Calculated properties

* Ti6ON2 in P42/mnm, (110) surface: DFT-r2SCAN surface energy 2.4 J/m²
* Mg4ZnSe5 in P21, (001) surface: DFT-r2SCAN surface energy 0.5 J/m²
* VZn2N3 (100) in Cmc2_1, no. 36: r²SCAN+rVV10 surface energy 1.4 J/m²
* HgFe2Sc6 (100) in Immm, no. 71: DFT-r2SCAN surface energy 1.2 J/m²
* WNa5O4N (110) in Cmc2_1, no. 36: r²SCAN+rVV10 surface energy 0.8 J/m²
* InCd11 (101) in I4_1/amd, no. 141: DFT-r2SCAN surface energy 0.5 J/m²
* CuCaGe2 (131) in Cmcm, no. 63: DFT-r2SCAN surface energy 0.8 J/m²
* Pb2ReHf6 (10-10) in P-62m, no. 189: r²SCAN+rVV10 surface energy 1.6 J/m²
* LaTh3N4 in Cmmm, (010) surface: DFT-r2SCAN surface energy 1.1 J/m²
* Hf3YN4 (201) in C2/m, no. 12: DFT-r2SCAN surface energy 1.9 J/m²
* orthorhombic InS (120): DFT-r2SCAN surface energy 0.6 J/m²
* Ag2HgSnTeS3 in Cm, (11-1) surface: DFT-r2SCAN (remark: perhaps lowered by a distortion) surface energy 0.3 J/m²